First-principles data

## m-O2Zr, Au_Zr, charge -2, spin 1/2, about C1 symmetry, nucleus: Zr with 7 O at 2.07 to 2.30 Å, 3.05 Å from the atom with the most spin
r²SCAN on HSE06 geometries results
remark: not checked against measurements
⁹¹Zr quadrupole coupling constant CQ: -20.4 MHz